First-principles data

Calculations on Hf9Ni11 (space group I4/m) with r²SCAN yield an E_f of -0.42 eV atom⁻¹.

With SevenNet-0 (machine-learned potential), we obtain for the Ba-Ca-Ga compound BaCa2Ga4 (space group Immm, No. 71) an E_f of -0.48 eV atom⁻¹.

With MS2, we obtain for potassium copper selenide (KCuSe) (space group P4/nmm, No. 129) (remark: doubtful: it includes the strain energy of another functional's geometry) an E_f of -0.58 eV atom⁻¹.

With PBEsol+D3(BJ), we obtain for SO2 (space group Aea2) (remark: doubtful: it includes the strain energy of another functional's geometry) an E_f of -1.12 eV atom⁻¹.

Calculations on Sc2Rh6B (space group Fm-3m) with GGA-PBEsol yield an E_f of -0.76 eV atom⁻¹.

With GGA-PBEsol, we obtain for Cu2HgSiS2Te2 (space group Fmm2) an E_f of -0.23 eV atom⁻¹.

With r²SCAN, we obtain for Cu2GePY (space group I4mm, No. 107) an E_f of -0.62 eV atom⁻¹.

Calculations on Cl2Cs3ORb (space group Immm, No. 71) with LDA yield an E_f of -1.74 eV atom⁻¹.

With r²SCAN, we obtain for the Nb-Co-Al compound NbCoAl5 (space group P4/mmm, No. 123) an E_f of -0.38 eV atom⁻¹.

Calculations on Al3As3Ga4Sb4 (space group Imm2, No. 44) with r2SCAN+SOC yield an E_f of -0.31 eV atom⁻¹.

Calculations on Pb3Sc2O6 (space group I4/mmm) with MACE-MPA-0 (machine-learned potential) yield an E_f of -2.19 eV atom⁻¹.

With r²SCAN, we obtain for HfCo4Ge6 (space group I-42m) an E_f of -0.19 eV atom⁻¹.